We ran r²SCAN on the (010) surface of Y8Th4Co5Al [Immm] and found that its ΔE_ads of undissociated CH₄ at the r²SCAN level is -0.14 eV. When the (100) surface of B-Ta2O5 [C2/c] is calculated with r²SCAN, the ΔE_ads of undissociated CH₄ at the r²SCAN level is -0.14 eV. When the (100) orthorhombic antiperovskite Ca₃GeO surface [Pnma] is calculated with r²SCAN, the ΔE_ads of undissociated CH₄ at the r²SCAN level is -0.13 eV. We ran r²SCAN on the (010) surface of La2NiC [Cmcm] and found that its ΔE_ads of undissociated CH₄ at the r²SCAN level is -0.13 eV. We ran r²SCAN on the (110) ScIrTe surface [F4̄3m] and found that its ΔE_ads of undissociated CH₄ at the r²SCAN level is -0.21 eV. We ran r²SCAN on the (110) Sc₂CoGa surface [Fm3̄m] and found that its ΔE_ads of undissociated CH₄ at the r²SCAN level is -0.25 eV. When the (100) surface of Rh5Bi8 [C2/m] is calculated with r²SCAN, the ΔE_ads of undissociated CH₄ at the r²SCAN level is -0.34 eV. We ran r²SCAN on the (010) LaTh₂Ni surface [Pnma] and found that its ΔE_ads of undissociated CH₄ at the r²SCAN level is -0.10 eV. We ran r²SCAN on the (110) tetragonal tungsten bronze Ba₃Ta₅O₁₅ surface and found that its ΔE_ads of undissociated CH₄ at the r²SCAN level is -0.14 eV. When the (230) surface of La3RuPt2In3 [Pnma] is calculated with r²SCAN, the ΔE_ads of undissociated CH₄ at the r²SCAN level is -0.23 eV. When the (111) Hf₄Ru₇As₆ surface [Im3̄m] is calculated with r²SCAN, the ΔE_ads of undissociated CH₄ at the r²SCAN level is -0.16 eV. We ran r²SCAN on the (110) surface of InTh4Te3 [Im-3m] and found that its ΔE_ads of undissociated CH₄ at the r²SCAN level is -0.18 eV. When the (100) Ca₂InThTe₄ surface [I4/mmm] is calculated with r²SCAN, the ΔE_ads of undissociated CH₄ at the r²SCAN level is -0.20 eV. When the (001) Ni₆IrZn₃Al₂ surface [P1] is calculated with r²SCAN, the ΔE_ads of undissociated CH₄ at the r²SCAN level is -0.08 eV. We ran r²SCAN on the (110) HfNi₈InGa₆ surface [Pm3̄m] and found that its ΔE_ads of undissociated CH₄ at the r²SCAN level is -0.30 eV. When the (001) surface of Hf3TiO8 [P-1] is calculated with r²SCAN, the ΔE_ads of undissociated CH₄ at the r²SCAN level is -0.13 eV. We ran r²SCAN on the (101) YbNiGe surface [Pnma] and found that its ΔE_ads of undissociated CH₄ at the r²SCAN level is -0.23 eV. When the (100) Ta₄C₃N surface [Pm3̄m] is calculated with r²SCAN, the ΔE_ads of undissociated CH₄ at the r²SCAN level is -0.10 eV. When the (0001) Sc₁₅Hf₇Al₁₃C₂₈ surface [R3] is calculated with r²SCAN, the ΔE_ads of undissociated CH₄ at the r²SCAN level is -0.34 eV. We ran r²SCAN on the (010) surface of ScZr2Ir3SnTe2 [Cm] and found that its ΔE_ads of undissociated CH₄ at the r²SCAN level is -0.28 eV. When the (10-10) surface of ZrN [P63/mmc] is calculated with r²SCAN, the ΔE_ads of undissociated CH₄ at the r²SCAN level is -0.17 eV. When the (0001) Y₃Th₂Sn₃ surface [P6₃/mcm] is calculated with r²SCAN, the ΔE_ads of undissociated CH₄ at the r²SCAN level is -0.13 eV. When the (101) La₅Tl₃ surface [I4/mcm] is calculated with r²SCAN, the ΔE_ads of undissociated CH₄ at the r²SCAN level is -0.19 eV. We ran r²SCAN on the (01-12) surface of AlTa4S8 [R3m] and found that its ΔE_ads of undissociated CH₄ at the r²SCAN level is -0.10 eV.